Simulation summary

With vdW-DF3-opt1, we obtain for CaSn₂Pb₂S₅ (Imm2) (remark: doubtful: it includes the strain energy of another functional's geometry) a formation energy of -0.96 eV atom⁻¹.
With DFT (PBEsol), we obtain for NbMo₂Al₉ (Fmmm) an average volume per atom of 15.1 Å^3/atom.
Calculations on LiHfNO (Pmmn) with DD-PBE0 yield a computed E_g of 3.19 eV.
With r2SCAN+rVV10, we obtain for Zr₅S₂Se₆Te₂ (P3m1) an average volume per atom of 26.1 Å^3/atom.
With hybrid DFT (HSE06), we obtain for Ru₂AuAl₃ (Cmmm) a computed E_g of 0.00 eV.
With hybrid DFT (HSE06), we obtain for Hf₂ZrS₆ (Cm) (remark: doubtful: it includes the strain energy of another functional's geometry) an alloy formation enthalpy from the C2/m parent compounds ZrS₂ and HfS₂ of 0.991 meV atom⁻¹.
Calculations on Bi₂ScInO (P4/mmm) with DFT (r2SCAN) yield an average volume per atom of 23.6 Å^3/atom.
Calculations on Pb₄MgS₅ (R3̄m) (pressurized to 0.5 GPa) with DFT (r2SCAN) yield an average volume per atom of 24.6 Å^3/atom.
With DFT (r2SCAN), we obtain for YbNi₄Zn (F4̄3m) (at the lattice parameters of YbNi₄Au) (remark: doubtful; 4f moments left out) a net magnetization of 0.24 μ_B/atom.
With MACE-MPA-0 (machine-learned potential), we obtain for BaCa₄Bi₂O₂ (Pmm2) a B_0 of 43 GPa.
Calculations on half-Heusler TiFeTe with PET-OMat-S+D3(BJ) (machine-learned potential) yield an isotropic average of the lattice thermal conductivity tensor at 300 K of 25.47 W/m-K and a directionally averaged lattice thermal conductivity at 300 K without isotope scattering of 26.87 W/m-K.
Calculations on AgInSe2 (P3m1) with DFT (PBEsol) yield a density of electronic states g(E) within roughly 0.2 eV on either side of the Fermi level of 0.186 states/eV per atom, a mean Fermi velocity ⟨v_F⟩ of 2.660 10⁵ m/s, a polycrystalline shear modulus in the Voigt-Reuss-Hill approximation of 9.96 GPa, an isotropic Young's modulus in the Voigt–Reuss–Hill (VRH) scheme of 28.05 GPa, a structural energy difference relative to the I4̄2d form of 76.37 meV atom⁻¹ and a Poisson's ratio (Voigt–Reuss–Hill average) of 0.408.
Calculations on Pb5CdSe6 (C2/m) with PET-MAD-S 1.6 (machine-learned potential) yield a formation energy of -0.67 eV atom⁻¹.
Calculations on ZnAlBO₄ (I4̄) with r2SCAN+D4 yield an average volume per atom of 10.0 Å^3/atom.
With DFT (r2SCAN), we obtain for Mg₂GeO₄ (Imma) a formation energy of -2.52 eV atom⁻¹.
Calculations on ScWO4 (Cmmm) with DFT (r2SCAN) yield a density of electronic states g(E) within roughly 0.2 eV on either side of the Fermi level of 0.271 states/eV per atom.
With PET-OMat-S+D3(BJ) (machine-learned potential), we obtain for Ba2Sr2SbBr5 (Immm) a θ_D from the mean sound velocity of 158.6 K.
With DFT (LDA), we obtain for Mg₄Te₃Se (Amm2) a computed minimum direct band gap of 1.709 eV.
Calculations on Sr₂ZrPbO₆ (R3) with DFT (PBEsol) (remark: doubtful) yield a directionally averaged hole effective mass (harmonic mean) of 1.823 m_e.
With hybrid DFT (HSE06), we obtain for LiH (R3m) ((0001) plane strained biaxially by -4.5%, remaining dimensions unchanged) a computed E_g of 4.18 eV.
With DFT (r2SCAN), we obtain for Pb₅STe₄ (R3m) an average volume per atom of 43.4 Å^3/atom.
Calculations on Rb₂AuBr (Cmcm) with CAM-B3LYP yield a computed E_g of 3.80 eV.
With PBEsol+SOC, we obtain for Cs₂NaLiMn₂Te₄ (C222) (remark: not the ground state) a maximum spin magnetic moment on a single atom of 4.272 Bohr magnetons and a maximum on-site orbital magnetic moment (absolute value) of 0.037 Bohr magnetons.
With DFT (PBEsol), we obtain for Pb₅CdS₆ (C2/m) (remark: doubtful) an orientationally averaged electronic relative permittivity ε_r,∞ of 15.83 and a static refractive index n(0) averaged over directions of 3.979.